1. Si(110) with H termination away from the reaction site, reaction SiH2Cl* → SiH* + HCl(g) (elimination from an adsorbed fragment; the group's Cl leaves with one of its own H atoms) at two bonded surface atoms (Ge-SiH2Cl and Ge-H), 1.25 nm² cell: r²SCAN+rVV10 TS distance between the Cl and H atoms that become bonded 1.51 angstrom, transition-state interatomic distance of the Si–Cl bond broken in the reaction 2.86 angstrom, transition-state interatomic distance of the Si–H bond broken in the reaction 1.72 angstrom, lower bound on the imaginary frequency of the transition state 309 cm-1
2. adsorbate-free NiAl(110), etch step HCl(g) → Cl (on 1 Al and 2 Ni) + H (on 1 Al and 1 Ni) (HCl breaking its H-Cl bond), 0.92 nm² cell: r²SCAN+rVV10 chlorine-hydrogen distance in the transition-state geometry, for the bond that breaks 1.45 angstrom, lower bound on the imaginary frequency of the transition state 296 cm-1
3. fluorinated anatase TiO2(001), with 4.7 terminal F per nm², etch step HCl(g) → Cl (on 1 Ti) + H (on 1 O) (HCl splitting its H-Cl bond, starting over Ti and O), 1.28 nm² cell: r²SCAN+rVV10 chlorine-hydrogen distance in the transition-state geometry, for the bond that breaks 1.37 angstrom, lower bound on the imaginary frequency of the transition state 339 cm-1
4. otherwise H-terminated Si(001)-(2×1) with one Ga atom as the dimer partner of the first atom, reaction Cl* + H* → HCl(g) (recombinative desorption) at neighbouring atoms of two dimers in one row (Si-Cl and Si-H), no H on Ga, 2.36 nm² cell: r²SCAN+rVV10 TS distance between the Cl and H atoms that become bonded 1.37 angstrom, transition-state interatomic distance of the Si–H bond broken in the reaction 2.16 angstrom, transition-state interatomic distance of the Si–Cl bond broken in the reaction 3.24 angstrom, lower bound on the imaginary frequency of the transition state 149 cm-1